Computed values

crystal  case  method  remark  log10 of the desorption rate constant in s⁻¹ (200 °C)  log10 of the desorption rate constant in s⁻¹ (300 °C)  log10 of the desorption rate constant in s⁻¹ (400 °C)
adsorbate cyclo[CH2CH2CH2CH2CH2] on an Al3Sc(111) slab with Al and Sc both in the terminating layer  -  detailed balance with unit sticking on r²SCAN+rVV10//rev-vdW-DF2  the same calculation in rev-vdW-DF2 missed its lab check on binding energies  11.5  12.3  12.8
adsorbed CH3CHCH2 on Al/Co-terminated CoAl(110)  -  detailed balance with unit sticking on optB88-vdW//rev-vdW-DF2  the same calculation in rev-vdW-DF2 missed its lab check on binding energies  4.8  7.0  8.6
HBr/Mo(111)  -  detailed balance with unit sticking on rev-vdW-DF2  this method missed its lab check on binding energies  10.1  10.8  11.3
CH3NCH2* on Si-terminated NiSi2(111)  -  detailed balance with unit sticking on rev-vdW-DF2  this method missed its lab check on binding energies  3.8  6.1  7.8
adsorbed AlH2(CH3) on Al/Ir-terminated IrAl(110)  -  detailed balance with unit sticking on optB88-vdW//rev-vdW-DF2  the same calculation in rev-vdW-DF2 missed its lab check on binding energies; a bond is so stretched that an adsorbate may be little more than its pieces  -20.7  -14.2  -9.7
adsorbed H2O on Ni/Si-terminated NiSi(111)  -  detailed balance with unit sticking on optB88-vdW//rev-vdW-DF2  the same calculation in rev-vdW-DF2 missed its lab check on binding energies  10.2  11.1  11.6
Ru(Me-amd)2(CO)2 adsorbed on Ru(10-15)  Me-amd: N,N'-dimethylacetamidinate  detailed balance with unit sticking on optB88-vdW//rev-vdW-DF2  the same calculation in rev-vdW-DF2 missed its lab check on binding energies; some starts fell apart, so it may be short-lived  -33.8  -23.5  -16.3
CF2O adsorbed on Ir(111)  -  detailed balance with unit sticking on optB88-vdW//rev-vdW-DF2  the same calculation in rev-vdW-DF2 missed its lab check on binding energies  12.6  13.4  14.0
cyclo[CH2CH2CH2CH2CHCH] adsorbed on Pt(111)  -  detailed balance with unit sticking on rev-vdW-DF2  this method missed its lab check on binding energies  2.0  4.6  6.4
Al(C2H5)2Br* on Al-terminated Al3Ta(110)  -  detailed balance with unit sticking on r²SCAN+rVV10//rev-vdW-DF2  the same calculation in rev-vdW-DF2 missed its lab check on binding energies; some starts fell apart, so it may be short-lived  -1.4  2.0  4.3
MoO2Br2 adsorbed on Si-terminated tetragonal MoSi2(112)  -  detailed balance with unit sticking on rev-vdW-DF2  this method missed its lab check on binding energies; some starts fell apart, so it may be short-lived  -13.5  -8.0  -4.2
SiH3I on Ru/Si-terminated RuSi(110) (CsCl prototype)  -  detailed balance with unit sticking on RPBE//rev-vdW-DF2  the same calculation in rev-vdW-DF2 missed its lab check on binding energies; a pose with a barely broken bond is lower; some starts fell apart, so it may be short-lived  7.2  8.8  9.9